## amorphous organosilica (SiCOH) with a quarter of its siloxane linkages replaced by Si-CH₂-Si (represented by Si₃₂C₁₆O₄₈H₃₂), one NH3 molecule, transition state with a closest contact of 1.97 Å between two H atoms, at the bottleneck of one cell, centered 0.84 Å from the nearest atom of the glass before insertion
r2SCAN+rVV10 results
remark: the glass is a bond-switching model; what the saddle joins is unconfirmed; a lower path may be missing; the top is approximate, as no saddle converged
molecular Bader charge: 0.02 e
maximum intramolecular bond length d_max: 1.019 Å
max. atomic displ. (host atoms): 2.01 Å
strain energy stored in the glass: 0.74 eV

## ruthenium aluminide [Pm-3m], point defect Co_{Ru}
r2SCAN results
remark: not checked against measurements
dissolution energy of Co with elemental bulk Co and Ru as reference states: 0.40 eV

## bare TiN(100), reaction Mo(PhEt)2 → C16H19Mo* + H* (by C-H scission, with the H going to the surface's N; Mo(PhEt)2 = bis(ethylbenzene)molybdenum), 1.16 nm² cell
r2SCAN+rVV10 results
remark: this method missed its lab check on barriers; a structure isn't fully relaxed; crowded by its periodic images
apparent activation energy relative to the separated reactants: -0.09 eV

## polar o-phase (Pca21) HfO₂ (001) film with 6 layers of metal ions and vacuum on both sides, Zr-doped in the outermost cation plane of the positive polar face, 1 Hf replaced per 1×2 cell of 52 Å², 2 OH⁻ per cell added to that face and 2 H⁺ to the negative face, polar axis c
r2SCAN on r2SCAN+rVV10 geometries results
remark: not checked against measurements
solution energy (taking up monoclinic ZrO2 and giving off monoclinic HfO2): -0.112 eV per Zr

## near-interfacial Si DB (back bonds to two Si and one O) in the HfO₂/SiO₂/Si(001) structure with a nitrided SiO₂ layer, 0.4 Å into the Si from interface 1, the upper (001) face of Si against SiO2, total charge 0, reaction: Si• + H2 → Si-H + H
HISS results
remark: one path at one site in one model; the released atom ends up bonded, not free; the same calculation in HSE06 missed its lab check
activation energy of the forward reaction: 0.86 eV

## a 4-layer stack of WSe2 in AbA BcB CbC BcB stacking, sites lettered from the bottom, anions in capitals
r2SCAN+rVV10 results
lattice constant (fixed at the monolayer value): 3.303 Å

## gaseous AlH2(hmds)⁺, doublet, cation of: (bis(trimethylsilyl)amido)dihydridoaluminium
ωB97X-D3(BJ) results
zero-point energy: 6.617 eV

## 180° wall between polar domains on the (10-10) plane of wurtzite AlN, zigzag inversion domain boundary of IDB* type, (0001) biaxial strain of +5%
HSE06 on r2SCAN+rVV10 geometries results
remark: not checked against measurements; small changes of the gap are unreliable
calculated band-gap energy (of a single domain, on the supercell's k-mesh): 4.6 eV
calculated band-gap energy (with the walls, on the supercell's k-mesh): 4.5 eV
VBM energy measured from the VBM of a single domain: 0.06 eV
ΔEc relative to a single domain: -0.03 eV

## gaseous SnCl3(NEt2), name: trichloro(diethylamido)tin
ωB97M-V//ωB97X-D3(BJ) results
remark: the ion is at best metastable
ΔE_relax (cation, neutral geometry → cation geometry): -0.64 eV

## CH₃ on the mixed aluminum/scandium-terminated Al₃Sc (111) surface
detailed balance with unit sticking on optB88-vdW//rev-vdW-DF2 results
remark: the same calculation in rev-vdW-DF2 missed its lab check on binding energies
log10 of the rate constant for desorption in s⁻¹ at 200 °C: -5.4
log10 of the rate constant for desorption in s⁻¹ at 300 °C: -1.6
log10 of the rate constant for desorption in s⁻¹ at 400 °C: 1.0

## monoclinic ZrO₂, space group P21/c, with Ti substituted on 6.25% of the cation sublattice, εxx = εyy = -1% referred to the polar phase's (111) plane, this phase's own lowest-energy orientation, one SQS realization, Zr₃₀Ti₂O₆₄
PBEsol results
remark: not checked against measurements; the monoclinic phase is strongly distorted
smallest pseudocubic lattice constant: 5.054 Å
second-longest pseudocubic lattice parameter: 5.157 Å
pseudocubic long-axis length: 5.368 Å

## HF + SiF₂(OH)(OSiH₃) reaction yielding SiH₃(OH) + SiF₃(OH) in water, undissociated species, c = 1 mol/L, pure H2O as implicit solvent only
PBE0-D3(BJ)/SMD//B3LYP-D4 results
remark: checked against only a few measurements; the continuum hydrates HF too weakly
ΔG of reaction (25 °C): -17.5 kJ/mol

## C₆H₆ adlayer on the Al-terminated γ-TiAl(110) surface, lateral cell area: 1.37 nm²
optB88-vdW//rev-vdW-DF2 results
remark: not checked against measurements
mean adsorption energy per adsorbate at 0.7 per nm² (negative values mean binding): -0.56 eV
mean adsorption energy per adsorbate at 1.5 per nm² (negative values mean binding): -0.58 eV
mean adsorption energy per adsorbate at 2.2 per nm² (negative values mean binding): -0.58 eV
mean adsorption energy per adsorbate at 2.9 per nm² (negative values mean binding): -0.62 eV

## F on O's site in amorphous InGaZnO4 (cooled at 270 K/ps), at an O site originally bonded to Ga at 1.84 Å, Zn at 2.05 Å, In at 2.14 Å, Zn at 2.18 Å, Fermi level at the conduction band minimum, against ½F2 and ½O2
HSE06 (relaxed in HSE06) results
remark: a learned potential made the glass; not checked against measurements; one site in one model
energy required to form the defect in charge state +1: -0.35 eV
energy required to form the defect in charge state -1: 1.16 eV

## amorphous 5:1:6 indium-gallium-zinc oxide, Zn atom (bonded to 4 O at 1.88 to 2.01 Å), quenched structure 4, no defects
r2SCAN results
remark: such values missed their lab check; a learned potential made the glass
zinc-67 quadrupolar coupling C_Q: 17.0 MHz
quadrupole asymmetry parameter η: 0.36

## amorphous 1:1:2 indium-gallium-zinc oxide, O atom (bonded to 2 In and 1 Zn; 2.84 Å from the defect) at an O vacancy (charge 0; the missing O was bonded to 2 In and 2 Zn; nearest metals Zn at 1.7 Å, In at 2.0 Å, In at 2.1 Å, Zn at 2.4 Å and In at 3.2 Å)
HSE06 on r2SCAN geometries results
remark: such values missed their lab check; a learned potential made the glass
¹⁷O quadrupolar coupling constant C_Q: 4.27 MHz

## a-Si₃N₄ with 4.3 NH₂/nm² and 4.3 NH/nm², reaction N-H* + SiPh(OMe)3 → N-SiPh(OMe)2* + MeOH (SiPh(OMe)3 = trimethoxy(phenyl)silane), slab cell with a surface area of 1.16 nm²
rev-vdW-DF2//r2SCAN+rVV10 results
remark: r2SCAN+rVV10 missed its lab check on barriers; its edge-sharing tetrahedra may be unusually reactive; one patch of a glass that a learned potential made; the adsorbed and transition states count from slightly different forms of the surface; the slab has a lower form
activation barrier relative to the adsorbed state: 1.30 eV

## gaseous BCl3(NCMe), NCMe: acetonitrile
PBE0-D3(BJ) results
permanent electric dipole moment: 9.49 D
orbital energy of the HOMO: -7.71 eV
calculated E_LUMO − E_HOMO: 6.25 eV
vibrational zero-point energy: 145.6 kJ/mol
standard molar entropy S°_m(298 K): 383 J/(mol K)
harmonic wavenumber of the strongest infrared band: 794 cm^-1

## C [Fd-3m], interstitial O, neutral, 1e20 defects/cm³, 300 K, relaxation-time approximation
r2SCAN + T-matrix and Boltzmann transport results
remark: this method missed its lab check; rough, as an atom is too loosely held to be harmonic
frequency below which phonons carry 50% of the heat: 8.2 THz
Λph at 50% cumulative κph: 840 nm

## t-hafnium oxide, point defect Sn_{Hf}
G₀W₀@r2SCAN + r2SCAN relaxation energies results
remark: the host's gap may be too narrow; the carriers probably lie mostly on the host's atoms; not converged with the cell's size; not checked against measurements
E(0/-2) - E_VBM: 4.42 eV

## TiSi₂(001) (Strukturbericht C54, clean surface), surface Si atom (bonded to Si and 4 Ti, and to Si of the adsorbate; 0.2 Å above the adsorbate-free surface's top heavy atom) beside reacted SiMe3Cl (split into C3H9Si (on Si and Ti) and Cl (on Ti)), surface coverage 0.64 nm⁻²
r2SCAN on r2SCAN+rVV10 geometries results
remark: the thin slab distorts; the surface is metastable, as it has a lower form; other products may be lower
net Bader charge of the silicon atom in the ground state: -0.48 e
Bader charge on Si in the core-hole state, including the charge of the hole: -1.27 e

## SiO2 on Si(001) under 1.5% biaxial tension, Si dangling bond (backed by three Si, a model of the Pb1 centre) near the interface, distance from interface 1 into the Si: 1.1 Å
HSE06 results
remark: one site in one model; this method failed its lab check
trap energy ET − EV for the +1/0 transition, referenced to the Si valence band: 0.04 eV
distance of the (+1/0) trap level below EC of Si: 0.84 eV
E(+1/0) − EV, with EV of amorphous SiO₂: 3.55 eV
Ec − E(+1/0), amorphous SiO₂: 3.92 eV

## cleavage of the SnF(OH)–F bond in gas-phase SnF₂(OH)
CCSD(T)//ωB97X-D3(BJ) results
remark: not checked against measurements
bond dissociation energy at 0 K: 2.68 eV

## the product complex of the gas-phase ligand exchange Nb(CH3O)5 + AlH3 → NbH(CH3O)4 + AlH2(CH3O), singlet
r2SCAN-D4//ωB97X-D3(BJ) results
remark: not checked against measurements
relative enthalpy at 298 K (vs. separated reactants): -189.6 kJ/mol